DFT results

[DFT-PBEsol] hexagonal titanium tantalum aluminum carbide TiTaAlC in P6̄m2, B_C center, 1/8 substitution: substitution energy = 0.9 eV
[r²SCAN+D3(BJ)] Hf2Ti2VSe10 in C2/m: net moment = 0.1 μB per atom
[SevenNet-l3i5 (machine-learned potential)] trigonal AsGaInSb in P3m1, Hg_Ga center, 1/9 substitution: substitution energy = 0.6 eV
[HISS] orthorhombic NiSiTi, Ni_Si⁰ center, 24 atoms per supercell: density of states within about 0.4 eV of the Fermi level = 0.367 states/eV per atom
[DFT (LDA)] hexagonal intermetallic RhZn₂Ga in P6₃/mmc, (0001) facet, 15.8 Å thick film: work function = 4.5 eV
[r²SCAN+rVV10] cubic rubidium silver cobalt chloride Rb₂AgCoCl₆ in Fm3̄m, Sn_Co center, 1/4 substitution: net spin moment of the cell = 7 μB, largest spin moment on one atom = 2.461 μB
[r²SCAN+rVV10] triclinic manganese bismuth sulfide MnBi₂S₄ in P1̄, Sb_Mn center (site 2 of 2), 1/4 substitution (remark: not the ground state; doubtful: the moment doesn't fit the electron count, so bands are partly filled on this k-mesh): net spin moment of the cell = 14.89 μB, largest spin moment on one atom = 4.473 μB
[DFT-r2SCAN] hexagonal intermetallic Pt₅Al in P6̄2m, (101̄0) facet, 8.3 Å thick film: density of states within about 0.2 eV of the Fermi level = 1.086 states/eV per atom
[HISS+SOC] In2PBi in I-42d, (110) surface, 4.5 Å film: calculated band gap = 1.8 eV
[SOGGA] monoclinic Al₇As₅InP₃ in Cm, V_P⁰ center (next to 2 Al and 2 In), supercell size: 48 atoms, reference: pure elements (remark: doubtful: it includes the strain energy of another functional's geometry): defect formation energy = 3.0 eV
[DFT-PBEsol] orthorhombic hafnium aluminum nitride Hf₃AlN in Cmcm: density of states within about 0.4 eV of the Fermi level = 0.507 states/eV per atom
[DFT (LDA)] tetragonal AgCl₂Cs, (100) facet, 7.4 Å thick film: ionization potential = 5.5 eV
[HSE12] monoclinic ordered Sn₀.₂₅Ge₀.₇₅O₂ in P2/m, Zr_Sn center, 1/4 substitution: calculated widest gap near the Fermi level = 4.234 eV, calculated gap between filled and empty levels = 4.234 eV
[DFT-PBEsol] orthorhombic pentatantalum trisilicide in Fmmm, Sb_Ta center (4-fold site), 1/20 substitution: density of states within about 0.4 eV of the Fermi level = 0.415 states/eV per atom
[DFT-r2SCAN] orthorhombic iridium zinc germanide Ir₆Zn₅Ge in Cmmm: calculated band gap = 0.0 eV
[DFT-r2SCAN] tetragonal intermetallic WFe₂Ni in P4/mmm, Mn_Fe center, 1/16 substitution: lattice constant a = 3.607 Å, lattice constant c = 3.655 Å, mean distance from the doped site to its 12 nearest neighbours = 2.570 Å, change in volume per atom = 0.274 %